DFT results

Crystal & Symmetry & Case & Functional & Remark & Result \\
\hline
CuLi3Te2 & P-4m2, tetragonal & - & r2SCAN+rVV10 & - & net moment 0.00 μB/atom \\
Y5N4 & P-3m1, trigonal & no spin & r2SCAN & - & energy of formation -1.73 eV/atom \\
Cd6MgNa & P-6m2, hexagonal & - & r2SCAN & - & energy of formation -0.08 eV/atom \\
CoMgC & P3m1, trigonal & - & r2SCAN & the magnetic order is undecided & net moment 0.53 μB/atom \\
NbRuO5 & C2, monoclinic & - & r2SCAN+rVV10 & - & energy of formation -1.96 eV/atom \\
Cr2P2O7 & C2/m & - & r2SCAN+U & - & density 3.57 g/cm³; energy above competing phases 45 meV/atom \\
AlMn2AgTe4 & I-42m, tetragonal & - & the RPA on the spins' coupling (on r2SCAN+U's orbitals) & - & lead of parallel spins by the RPA -32 meV per magnetic atom; coupling across one anion by the RPA -7.9 meV \\
Na6Cd2O2(O2)3 & R3m & - & r2SCAN+rVV10 & - & bulk modulus 70 GPa \\
BaSi6N8 & Imm2 & - & r2SCAN+rVV10 & - & density 3.88 g/cm³; energy above competing phases -16 meV/atom; cohesive energy 6.01 eV/atom \\
Al3HfSi & P4_2/nmc, tetragonal & - & r2SCAN & - & volume 16.8 Å³/atom \\
Cs9TaAs8I6 & P4 & - & r2SCAN & - & electronic permittivity by r2SCAN 3.61 \\
Hf2O3 & P-4m2, tetragonal & - & r2SCAN & - & shear modulus 135 GPa; Young's modulus 345 GPa \\